{"compound": "VAl2Cl8", "space_group": "C2/c", "system": "neutral He interstitial defect, simulation box of 44 atoms", "method": "HSE06+D3(BJ)", "calculated widest gap near the Fermi level [eV]": 4.541, "calculated gap between filled and empty levels [eV]": 4.541, "net spin moment of the cell [μB]": 12, "largest spin moment on one atom [μB]": 2.665}
{"compound": "gamma-germanium(IV) nitride", "system": "substitutional Be impurity at the Ge site (6-fold site), sublattice concentration 1/12", "method": "r²SCAN+rVV10", "calculated widest gap near the Fermi level [eV]": 2.356, "calculated gap between filled and empty levels [eV]": 2.356}
{"compound": "magnesium orthosilicate", "space_group": "P-3m1", "system": "substitutional Ge impurity at the Mg site (site 2 of 2), sublattice concentration 1/12", "method": "hybrid DFT (HSE06)", "calculated widest gap near the Fermi level [eV]": 4.428, "calculated gap between filled and empty levels [eV]": 4.428, "expt.": "undoped Mg2SiO4 (forsterite, Pnma): band gap = 7.8 eV"}
{"compound": "HgZnSSe", "space_group": "Cm", "system": "substitutional Te impurity at the S site (next to 1 Hg and 3 Zn), sublattice concentration 1/9", "method": "DFT (r2SCAN)", "calculated widest gap near the Fermi level [eV]": 0.215, "calculated gap between filled and empty levels [eV]": 0.215}
{"compound": "indium niobate", "space_group": "Pnc2", "system": "substitutional Si impurity at the In site, sublattice concentration 1/4", "method": "hybrid DFT (HSE06)", "calculated widest gap near the Fermi level [eV]": 3.070, "calculated gap between filled and empty levels [eV]": 0.806, "net spin moment of the cell [μB]": 1, "largest spin moment on one atom [μB]": 0.512}
{"compound": "tetragonal barium tungstate", "system": "substitutional Se impurity at the O site, dopant: Se, 12.5%", "method": "r²SCAN+rVV10", "calculated widest gap near the Fermi level [eV]": 3.527, "calculated gap between filled and empty levels [eV]": 3.527}
{"compound": "chalcopyrite silver thiogallate", "method": "RS-DDH", "calculated widest gap near the Fermi level [eV]": 2.312, "calculated gap between filled and empty levels [eV]": 2.312, "expt.": "band gap = 2.73 eV (direct)"}
{"compound": "SnGe4SSe4", "space_group": "Cm", "system": "neutral O interstitial defect, simulation box of 30 atoms", "method": "DFT-LDA", "calculated widest gap near the Fermi level [eV]": 0.317, "calculated gap between filled and empty levels [eV]": 0.000}